Calculated properties

Task: estimate the PET-MAD-S 1.6 (machine-learned potential) result for Cs2NbCl4I2 in I4/mmm.
Answer: elastic constant C44 8.87 GPa, Poisson's ratio (Voigt–Reuss–Hill average) 0.257, isotropic aggregate VP 2.289 km s⁻¹, shear sound speed (polycrystalline) 1.309 km s⁻¹ and Debye characteristic temperature from elastic data 131.9 K